a-SiO2 (4.1 OH/nm²), C atom (in a molecule with no bond to the surface; bonded to 3 H and C; one of 3 alike) of intact adsorbed dicobalt hexacarbonyl tert-butylacetylene, adsorbed at an areal density of 0.69/nm² by r²SCAN on r²SCAN+rVV10 geometries (remark: one small patch, and a learned potential made the glass; the surface is metastable, as it has a lower form) -> ground-state partial charge on C from Bader analysis 0.05 e, Q_Bader of C (final state, incl. core-hole charge) -1.10 e, Bader electron gain ΔN of the adsorbate in response to core ionization (overestimates the transferred charge) 0.06, difference between the highest and lowest initial-state C 1s shifts of like atoms 0.33 eV
cyclo[CCCH2CH2CCHCH2CH](ads) + O(ads) → cyclo[CCCH2CH2CCCH2CH](ads) + OH(ads) on Rh(211) by harmonic transition-state theory on r²SCAN+rVV10//rev-vdW-DF2 (remark: the same calculation in rev-vdW-DF2 missed its lab check on barriers; the slab's lower magnetic state isn't used) -> log10 of the site-normalized forward rate constant in s⁻¹ at unit coverages, 200 °C 0.0, log10 of the site-normalized forward rate constant in s⁻¹ at unit coverages, 300 °C 2.2, log10 of the site-normalized forward rate constant in s⁻¹ at unit coverages, 400 °C 3.9, base-10 logarithm of the per-site reverse rate constant in s⁻¹ at 300 °C and unit coverages -5.6
layered hexagonal (held flat) AlN, clamped to the wurtzite phase's (0001) plane at -3% biaxial strain by LDA (remark: not checked against measurements) -> lattice parameter a 2.996 Å, c-axis lattice constant 4.505 Å
amorphous In-Zn oxide (In:Zn = 5:1), In atom (bonded to 6 O at 2.07 to 2.33 Å), defect-free, quenched sample 1 by HSE06 on r²SCAN geometries (remark: such values missed their lab check, which had only other elements; a learned potential made the glass) -> QCC C_Q for In-115 351 MHz
vitreous Hf2Si2O5N2, reaction Hf-N + H2O → Hf-OH + H-N of one molecule with one Hf-N bond, at one 2.08 Å bond picked for a low transition state and for a low product, with the attacked Hf bonded to 3 N and 2 O, and the leaving N to 1 Si and 2 Hf at angles of 97° and 117° to the bond by r²SCAN+rVV10 (remark: barely checked against measurements; a learned potential made the glass; other bonds change too; probably about 0.2 eV too low, to judge by coupled cluster on molecules; the search is unsure in glasses with a metal; includes the molecule's move from another atom, where it may react more easily; the attacked bond doesn't fully break) -> activation energy relative to the molecule's lowest-energy state next to the bond 0.15 eV
monoclinic ZrO2, F(O)-F(i) complex, ground-state configuration in each charge state by HSE06 (remark: the supercell may bias an open shell's anisotropy; not checked against measurements) -> defect level E(0/-1) − Ev, hydrostatic strain with ΔV/V₀ = -1.5% 5.206 eV, defect level E(0/-1) − Ev, hydrostatic strain with ΔV/V₀ = +1.5% 5.143 eV, ε(0/-1) − E_VBM at -2% biaxial (001) strain 5.332 eV, ε(0/-1) − E_VBM at +2% biaxial (001) strain 5.097 eV, thermodynamic transition level ε(0/-1) relative to the valence band maximum, uniaxial stress along [100] giving -1% strain 5.208 eV, thermodynamic transition level ε(0/-1) relative to the valence band maximum, uniaxial stress along [100] giving +1% strain 5.127 eV
gas-phase reaction [MgBr2]2 → 2 MgBr2 by a collision-limit estimate on r²SCAN-D4//PBE0-D3(BJ) (remark: not checked against measurements) -> upper-limit estimate of log10(k∞ / s⁻¹) at T = 200 °C -0.8, upper-limit estimate of log10(k∞ / s⁻¹) at T = 300 °C 2.3, upper-limit estimate of log10(k∞ / s⁻¹) at T = 400 °C 4.5
Ca1 Pt1 Si1 (space group P2_13), structure optimized with r2SCAN by LAK + Boltzmann transport with a constant relaxation time (remark: the same calculation in r2SCAN missed its lab check on Hall coefficients for a constant mean free path) -> weak-field ordinary Hall coefficient at 295 K 11.8 ×10⁻¹⁰ m³/C
reaction CClBrI(g) → CClI(g) + Br(g) by PBE0-D3(BJ)//ωB97X-D3(BJ) (remark: not checked against measurements) -> 0 K bond dissociation energy 2.58 eV
Si-I, N(i) center by r²SCAN with HSE06 band edges (remark: a lower state may be missing) -> (+/0) donor level above the valence band 0.50 eV, (+/0) donor level below the conduction band 0.64 eV, (0/-) acceptor level above the valence band 0.89 eV, (0/-) acceptor level below the conduction band 0.25 eV; vs measured: Si (Fd-3m): defect level below the conduction band 0.142 eV (for N, donor, ion implanted at 625 C, possibly interstitial N)
decomposition of surface-bound OCHNCH(O)CO to surface-bound OCHNCHCO and oxygen adatom on Cu(111) by harmonic transition-state theory on optB88-vdW//rev-vdW-DF2 (remark: the same calculation in rev-vdW-DF2 missed its lab check on barriers) -> base-10 logarithm of the forward reaction rate constant in s⁻¹ at 200 °C 3.6, base-10 logarithm of the forward reaction rate constant in s⁻¹ at 300 °C 5.2, base-10 logarithm of the forward reaction rate constant in s⁻¹ at 400 °C 6.3, base-10 logarithm of the per-site reverse rate constant in s⁻¹ at 300 °C and unit coverages 8.1
amorphous ternary oxide containing indium and zinc in a mole ratio of 2 to 1, O atom (neighbours In at 2.10 Å (which has 6 O), In at 2.18 Å (6 O), In at 2.23 Å (6 O); 2.8 Å from the defect) at an O vacancy (charge +1; the missing O was bonded to 3 In; nearest metals In at 2.0 Å, In at 2.1 Å, In at 2.9 Å, In at 3.2 Å and In at 3.7 Å) by HSE06 on r²SCAN geometries (remark: not checked against measurements; a learned potential made the glass; it may ionize in a larger cell; this form is never the stable one in HSE06) -> isotropic component of the ¹⁷O hyperfine tensor -70.7 MHz, ¹⁷O hyperfine coupling Axx (smallest-magnitude principal value) -64.2 MHz, oxygen-17 principal hyperfine parameter A of intermediate magnitude -64.8 MHz, principal ¹⁷O hyperfine coupling constant of largest magnitude -83.1 MHz